Calculated properties

| formula | space group | theory | remark | result |
|---|---|---|---|---|
| rhombohedral ZrHgSe2 | No. 160 | PBEsol | - | shear modulus (Hill average) 8.64 GPa; Young's modulus (Hill average) 22.80 GPa; elastic constant C11 75.30 GPa; elastic constant C12 15.64 GPa; elastic constant C13 5.29 GPa; elastic constant C33 21.72 GPa |
| orthorhombic Cs3InP2 | No. 72 | PBEsol | - | shear modulus (Hill average) 9.16 GPa; Young's modulus (Hill average) 23.17 GPa; Poisson's ratio (Hill average) 0.265; longitudinal speed of sound in a polycrystal 2.564 km/s; transverse speed of sound in a polycrystal 1.450 km/s |
| rhombohedral ordered InP0.75Sb0.25 | No. 160 | HSE06 | - | shear modulus (Hill average) 30.49 GPa; Young's modulus (Hill average) 78.27 GPa; elastic constant C11 106.0 GPa; elastic constant C12 40.16 GPa; elastic constant C13 33.25 GPa; elastic constant C33 117.5 GPa |
| tetragonal Mn3PtC | No. 115 | SevenNet-0 (machine-learned potential) | doubtful | shear modulus (Hill average) 51.92 GPa; Young's modulus (Hill average) 127.9 GPa; highest zone-centre vibration of the computed cell 550.2 cm⁻¹; Poisson's ratio (Hill average) 0.231; longitudinal speed of sound in a polycrystal 3.846 km/s; transverse speed of sound in a polycrystal 2.274 km/s |
| CaBe2N2 | I4/mcm | PET-OMAD-S (machine-learned potential) | - | shear modulus (Hill average) 67.06 GPa; Young's modulus (Hill average) 167.8 GPa; elastic constant C11 284.8 GPa; elastic constant C12 218.5 GPa; elastic constant C13 29.46 GPa; elastic constant C33 108.7 GPa |
| cubic Li3TaS4 | No. 215 | PET-MAD-S 1.6 (machine-learned potential) | - | shear modulus (Hill average) 2.88 GPa; Young's modulus (Hill average) 7.98 GPa; elastic constant C11 27.33 GPa; elastic constant C12 3.97 GPa; elastic constant C44 0.49 GPa; Poisson's ratio (Hill average) 0.387 |
| Ge3SeTe2 | P3m1 | PBEsol | - | shear modulus (Hill average) 32.36 GPa; Young's modulus (Hill average) 78.70 GPa; elastic constant C11 109.2 GPa; elastic constant C12 22.56 GPa; elastic constant C13 27.91 GPa |
| monoclinic HgBeZn2S2Se2 | No. 3 | MACE-MPA-0 (machine-learned potential) | - | shear modulus (Hill average) 26.72 GPa; Young's modulus (Hill average) 69.87 GPa; highest zone-centre vibration of the computed cell 428.1 cm⁻¹; energy of mixing from HgZn3S2Se2 and HgBe3S2Se2 in the Cmm2 structure -2.990 meV/atom; Poisson's ratio (Hill average) 0.307; longitudinal speed of sound in a polycrystal 4.236 km/s |
| trigonal MgLaZn2Ge2 | No. 164 | SevenNet-l3i5 (machine-learned potential) | - | shear modulus (Hill average) 18.58 GPa; Young's modulus (Hill average) 50.54 GPa; elastic constant C11 109.0 GPa; elastic constant C12 59.50 GPa; elastic constant C13 51.45 GPa; elastic constant C33 54.50 GPa |
| NaCaP | F-43m | PET-OMat-S+D3(BJ) (machine-learned potential) | - | shear modulus (Hill average) 24.76 GPa; Young's modulus (Hill average) 61.94 GPa; elastic constant C11 80.38 GPa; elastic constant C12 21.98 GPa; elastic constant C44 22.17 GPa; Poisson's ratio (Hill average) 0.251 |
| tetragonal BaAl2Te4 | No. 97 | PBEsol | - | shear modulus (Hill average) 15.96 GPa; Young's modulus (Hill average) 39.70 GPa; elastic constant C11 38.42 GPa; elastic constant C12 16.34 GPa; elastic constant C13 16.20 GPa |
| tetragonal AuCuGa2Se4 | No. 121 | SOGGA | - | shear modulus (Hill average) 21.63 GPa; Young's modulus (Hill average) 58.92 GPa; elastic constant C11 89.03 GPa; elastic constant C12 60.48 GPa; elastic constant C13 62.13 GPa; elastic constant C33 91.26 GPa |
| trigonal InGa3N2As2 | No. 156 | PBEsol | - | shear modulus (Hill average) 37.25 GPa; Young's modulus (Hill average) 97.87 GPa; elastic constant C11 135.8 GPa; elastic constant C12 53.87 GPa; elastic constant C13 57.18 GPa; elastic constant C33 190.3 GPa |
| monoclinic Cd4ZnHgSe6 | No. 8 | PBEsol | - | shear modulus (Hill average) 16.67 GPa; Young's modulus (Hill average) 45.29 GPa; highest zone-centre vibration of the computed cell 206.3 cm⁻¹; energy of mixing from Cd2HgSe3 and Cd2ZnSe3 in the P3m1 structure -1.292 meV/atom; Poisson's ratio (Hill average) 0.358; longitudinal speed of sound in a polycrystal 3.533 km/s |
| tetragonal K2Na2Cd4BiAs3 | No. 107 | PBEsol | - | shear modulus (Hill average) 13.70 GPa; Young's modulus (Hill average) 35.21 GPa; highest zone-centre vibration of the computed cell 173.1 cm⁻¹; energy of mixing from KNaCd2Bi2 and KNaCd2As2 in the P4mm structure 17.64 meV/atom; Poisson's ratio (Hill average) 0.285; longitudinal speed of sound in a polycrystal 2.958 km/s |
| monoclinic LuAlO3 | No. 11 | PET-OMAD-S (machine-learned potential) | - | shear modulus (Hill average) 33.34 GPa; Young's modulus (Hill average) 91.33 GPa; Poisson's ratio (Hill average) 0.370; longitudinal speed of sound in a polycrystal 5.037 km/s; transverse speed of sound in a polycrystal 2.291 km/s; elastic Debye temperature 326.4 K |